DFT results

Li6Al5H5 (R-3m), wavelength: 633, thickness: 10 by r2SCAN+rVV10, from the optical spectrum => plasma frequency of the Drude term 5.09 eV